Simulation summary

Q: What does optB88-vdW//rev-vdW-DF2 give for the reaction Ru(cymene)(tmm)* → Ru(tmm)* + cymene* on Ru(0001) precovered with 1.9 tmm per nm² (1.59 nm² cell, cymene: p-cymene, tmm: trimethylenemethane) (remark: the same calculation in rev-vdW-DF2 missed its lab check on clean surfaces' barriers; DFT didn't follow the whole path; it binds differently on the clean surface; the clean surface's value is doubtful)?
A: The coverage-induced shift of the transition-state energy from its clean-surface value, both relative to the gas phase is 0.90 eV.